SiH2OCH(CH3)2 adsorbed on Si-terminated TiSi2(111) (Strukturbericht C54)
functional: rev-vdW-DF2
remark: this method missed its lab check
formation energy (against CH4(g), H2O(g), SiH4(g) and H2(g)): 0.47 eV

gas-phase dissociation TiCpMe3 → TiMe3 + Cp
functional: PBE0-D3(BJ)//ωB97X-D3(BJ)
remark: not checked against measurements
bond dissociation energy at 0 K: 3.66 eV

gas-phase reaction AlEtCl2 → AlHCl2 + C2H4
functional: PBE0-D3(BJ)
magnitude of the transition state's imaginary frequency: 662 cm-1
C-H distance in the transition state (breaking bond): 1.737 Å
Al-C distance in the transition state (breaking bond): 2.094 Å
Al-H distance in the transition state (forming bond): 1.653 Å

a-InGaZnO4 (cooling rate 3 K/ps), O atom (bonded to 1 In and 2 Ga; to 1 In and 3 Ga without the defect; 3.46 Å from the defect) at an O vacancy (charge 0; the missing O was bonded to 3 In and 1 Zn; nearest metals In at 1.4 Å, In at 2.0 Å, In at 2.7 Å, Zn at 2.7 Å and Ga at 3.1 Å)
functional: DFT (r2SCAN)
remark: not checked against measurements; a learned potential made the glass; it may ionize in a larger cell; with the core hole its sign may differ
initial-state O 1s binding-energy shift (relative to its element's mean in the defect-free film): -0.20 eV
initial-state O 1s binding-energy shift (relative to the same atom without the defect): 0.04 eV

transfer of one CH3CH(CH2)CH3 group from adsorbed Al(CH3CH(CH2)CH3)2Br to the Al-terminated γ-TiAl(110) surface (leaving adsorbed Al(CH3CH(CH2)CH3)Br)
functional: rev-vdW-DF2
remark: this method missed its lab check
activation barrier from the adsorbed reactant: 0.09 eV
energy of the transition state relative to the gas-phase reactant: -1.46 eV

α-quartz SiO2(0001) with a geminal silanol density of 9.7 nm⁻², etch step (*O)Si(OH)3 + H2O(g) → *OH + Si(OH)4(g) (H2O breaking the last Si-O back bond, with a neighbouring group of the surface as the proton's relay; once the site has reacted with 1 H2O), 1.44 nm² cell
functional: RPBE//r²SCAN+rVV10
remark: r2SCAN+rVV10 missed its lab check on barriers; a higher saddle may lie on the way
activation barrier (from the adsorbed state): 2.01 eV
transition-state energy (relative to the separated reactants): 1.73 eV
reverse barrier (from the adsorbed products): 1.89 eV

V_O with NH added, near the amorphous Al2O3/amorphous InGaZnO4 interface, 2.4 Å into the amorphous InGaZnO4 from interface 1
functional: TASK
remark: one site in one model; the glass itself may hold the carrier; the same calculation in HSE06 missed its lab check
transition level above valence band of amorphous InGaZnO4 (+2/0): 0.05 eV

a-Al2O3 (7.2 OH/nm²), O atom (bonded to C, and to Al of the surface; accepting an H bond from O) of intact adsorbed acetylacetone (enol), coverage 0.90 per nm²
functional: HSE06 ΔSCF on r²SCAN+rVV10 geometries
remark: one small patch, and a learned potential made the glass; the surface is metastable, as it has a lower form
core-level O 1s binding energy (from the vacuum level of the adsorbate-free surface, calibrated to one measured line): 537.96 eV
core-level O 1s binding-energy shift (relative to the substrate's own line): 1.97 eV

amorphous phase of In-Ga-Zn-O with 1:1:2 cation stoichiometry, Zn atom (bonded to 4 O at 1.89 to 1.99 Å), defect-free, quenched sample 5
functional: LAK on r²SCAN geometries
remark: such values missed their lab check; a learned potential made the glass
quadrupole coupling C_Q of ⁶⁷Zn: 18.4 MHz

3-layer stack of α-In2Se3 (fourfold side down) in AbBcA CbBaC AbBcA stacking, sites lettered from the bottom, anions in capitals
functional: rev-vdW-DF2
remark: not checked against measurements; rough, as the gap is nearly or fully closed
interlayer binding energy (per interface): 17.67 meV/Å²
electrostatic potential step (vacuum above minus below): -2321.2 mV
out-of-plane 2D polarization (positive upward): -20.552 pC/m

Si22C22O33H66 model of organosilicate glass (SiCOH) with a methyl-to-silicon ratio of 1, reaction Si-CH3 + HF → Si-F + CH4 of one molecule with one Si-CH3 bond, at one 1.84 Å bond picked as typical, with the attacked Si bonded to 3 O and 1 C, and the leaving C to 3 H and 1 Si at angles of 109°, 111° and 113° to the bond, in the product
functional: r²SCAN+rVV10
remark: the glass is a bond-switching model
Bader charge of the attacked Si: 3.27 e
Bader charge of the molecule's F: -0.85 e

gas-phase reaction TiH2 → TiH + H
functional: r²SCAN-D4//PBE0-D3(BJ)
remark: not checked against measurements
bond dissociation enthalpy at 298 K: 254.7 kJ/mol

L12 Pd3Pb, r2SCAN structure
functional: PBEsol + Boltzmann transport with a constant relaxation time
remark: the same calculation in r2SCAN missed its lab check on Hall coefficients for a constant mean free path
ordinary weak-field Hall coefficient at 295 K (negative if electron-like): 53.3 ×10⁻¹⁰ m³/C

reaction Ti(NH3)CpCl3* → Ti(HCl)(NH2)CpCl2* on N/Ti-terminated TiN(100)
functional: r²SCAN+rVV10//rev-vdW-DF2
remark: this method puts whole depositions too far uphill
reaction energy (each species adsorbed separately): 1.23 eV

a-HfO2 (6.7 OH/nm²), HfCl4 adsorbed on a full inhibitor layer of butanethiol (bound by BuSH + OH* → C4H9S* + H2O; 3.3 per nm²), 1.19 nm² cell
functional: transition-state theory on optB88-vdW//r²SCAN+rVV10
remark: not checked against measurements; one patch of a glass that a learned potential made; with estimated vibrations
Arrhenius activation energy of molecular desorption (250 °C): 1.48 eV
log10 of the rate constant of molecular desorption in s⁻¹ (150 °C): 0.5
log10 of the rate constant of molecular desorption in s⁻¹ (250 °C): 3.9
log10 of the rate constant of molecular desorption in s⁻¹ (350 °C): 6.2

tantalum monoarsenide (space group I41md), free-standing [110] nanowire (d = 0.95 nm), 20 atoms per repeat, as Ta10As10
functional: RPBE on rescaled r²SCAN geometries
remark: this method missed its lab check on elements' work functions; partly reconstructed from the ideal cut; counted from a Fermi level inside its gap
work function: 4.21 eV

B substituting for one Ru atom at a depth of 4.2 Å in Ru(0001)
functional: RPBE on rescaled rev-vdW-DF2 geometries
remark: the same calculation in rev-vdW-DF2 missed its lab check on pure metals
substitution energy (B taken from gaseous BH3 minus 3/2 H2, Ru returned to solid Ru): 1.13 eV

4H-carborundum, Sc–C defect pair (Sc_Si–C_i), 4H polytype, charge -2, Cs symmetry, local vibrational mode: the 3rd highest of 3, in a phonon gap
functional: DFT (r2SCAN)
remark: its lab check passed, but had no case like this
harmonic wavenumber: 660 cm-1
harmonic wavenumber (¹³C in place of ¹²C at the defect's C): 656 cm-1

Y substituting for Zr paired with an O vacancy at the 180° domain wall on (100) in polar orthorhombic (Pca2₁) ZrO2, with the tetragonal pattern kept and the polar layers in register, charge +1, defect at (0, 0, 0) and (0.25, -0.25, 0.25) of the non-polar parent's cell, 3-fold O site, one defect per 51 Å² of wall, wall moving with oxygen staying in its cation tetrahedron
functional: r²SCAN+rVV10
remark: not checked against measurements; depends on the cell's width
barrier for the same area of wall without the defect: 0.171 eV

W at the coherent twin boundary of a Σ3 (111)[1-10] symmetric tilt bicrystal of fcc Cu, substituting for Cu, 6.02 solute atoms per nm²
functional: LAK + Landauer transport
remark: the same calculation in r2SCAN missed its lab check on pure metals' clean boundaries; the solute hardly binds there; the solute's site lies off the boundary plane; may not be converged
specific resistance added to the clean boundary's: 1.31 fΩ m²
specific resistance: 1.34 fΩ m²
mean electron reflection probability: 59.9 %
Landauer conductance per area: 0.4480 ×10¹⁵ S/m²

pseudomorphically strained Al thin film on an adsorbate-free ZrN(100) substrate
functional: r²SCAN+rVV10
biaxial misfit strain (positive if stretched) (against its own fcc (100)): 14.7 %
biaxial misfit strain (positive if stretched) (against bcc (100) at the same volume per atom): 2.2 %

second transition state for H3PO4-assisted hydrolysis of the Si–N bond in the silicon nitride cluster model Si(OH)3-NHSi(OH)3 in aqueous solution, 3 further explicit waters, etchant at 1 mol/L, associative path; at this point: Si-N breaks and H transfer
functional: ωB97M-V/SMD//B3LYP-D4
remark: a structure keeps a stray imaginary mode
Si-N Wiberg bond order (bond to the leaving group): 0.19
intrinsic atomic orbital charge on the central Si: 1.91 e
intrinsic atomic orbital charge on the leaving N: -1.01 e

amorphous phase of In-Ga-Zn-O with 3:1:1 cation stoichiometry, O atom (neighbours Ga at 1.87 Å (which has 3 O), In at 2.07 Å (4 O), In at 2.17 Å (5 O); 2.15 Å from the defect) at an O vacancy (charge +1; the missing O was bonded to 2 In and 1 Ga; nearest metals Ga at 1.9 Å, In at 2.2 Å, In at 2.6 Å, In at 3.5 Å and In at 3.7 Å)
functional: DFT (r2SCAN)
remark: not checked against measurements; a learned potential made the glass; it may ionize in a larger cell; this form is never the stable one in HSE06
isotropic ¹⁷O hyperfine coupling: -112 MHz
principal ¹⁷O hyperfine value (smallest in size): -106 MHz
principal ¹⁷O hyperfine value (middle in size): -106 MHz
principal ¹⁷O hyperfine value (largest in size): -123 MHz

HF on the clean Ta-terminated (0001) surface of θ-TaN, coverage 1.12 per nm², reacted: split into F (on Ta) and H (on Ta), 1 F-H bond opened
functional: rev-vdW-DF2
remark: the surface is metastable, as it has a lower form
shortest bond from adsorbate F to surface Ta: 2.19 Å

CsCl-type nickel monoaluminide, substitutional Sn impurity at the Al site (SnAl)
functional: DFT (r2SCAN)
remark: not checked against measurements
relaxation volume: 7.5 Å³
slope of the formation energy with tensile biaxial strain in the (001) plane: -59 meV/%
slope of the formation energy with tensile strain under uniaxial stress along [100]: -18 meV/%

uncharged aqueous species [RuF(OH)2(H2O)3], octahedral, doublet
functional: B3LYP-D4/C-PCM with no outer waters
bond length from Ru to F: 2.034 Å
shortest bond length from Ru to hydroxide: 1.955 Å
longest bond length from Ru to hydroxide: 1.978 Å
shortest bond length from Ru to water: 2.117 Å
longest bond length from Ru to water: 2.172 Å

CH2CH on Mo(110)
functional: optB88-vdW//rev-vdW-DF2
remark: the same calculation in rev-vdW-DF2 missed its lab check; some starts fell apart, so it may be short-lived
formation energy (against CH4(g) and H2(g)): 0.88 eV

ScF3(100), fivefold site, reaction Sc* + 3 F* + 3 Sn(acac)2(g) → Sc vacancy + Sc(acac)3(g) + 3 SnF(acac)(g) at a top Sc atom (originally bonded to 5 F), 1.62 nm² cell
functional: ωB97M-V//r²SCAN+rVV10
remark: r2SCAN+rVV10 missed its lab check on which materials etch; the vacancy's form may be peculiar to r2SCAN+rVV10
overall reaction energy per atom removed: 3.50 eV

Au substituting for Si at the Σ7 (321)[-111] symmetric tilt grain boundary in diamond-cubic Si, charge 0, one solute atom per 1.66 nm²
functional: DD-PBE0
remark: not checked against measurements
segregation energy from a substitutional site in bulk Si (negative if bound) (most stable site): -1.02 eV

β-Ga2O3 (space group C2/m), In on Ga's site, octahedral Ga site, neutral, 1e20 defects/cm³, axes b < c < a
functional: PBEsol (partly with r²SCAN force constants) + T-matrix and Boltzmann transport
remark: the same calculation in r2SCAN missed its lab check
lattice thermal conductivity at 300 K (along a): 11.7 W/(m K)
lattice thermal conductivity at 300 K (along b): 19.4 W/(m K)
lattice thermal conductivity at 300 K (perpendicular to a and b): 15.2 W/(m K)

FSG dielectric (SiOF) with [F] = 7 at.% (Si36F8O68), one Xe atom, at one cell's bottleneck, in a ring of 11 Si and 11 O atoms, centred 2.09 Å from the nearest atom of the undisturbed glass, closest contact Xe to O 2.99 Å
functional: PBE0-D3(BJ) on r²SCAN+rVV10 geometries
remark: not checked against measurements; the glass is a bond-switching model
barrier to permeation (highest point of the easiest path through the glass, relative to the free gas): 1.47 eV
barrier to diffusion (highest point of the easiest path through the glass, relative to the lowest site): 1.69 eV

zinc blende AlN with Sc on 37.5% of the cation sites, stress-free, one quasi-random Al30Sc18N48 cell
functional: HSE06 on r²SCAN+rVV10 geometries
remark: this method missed its lab check
calculated band gap (counting any defect levels): 4.03 eV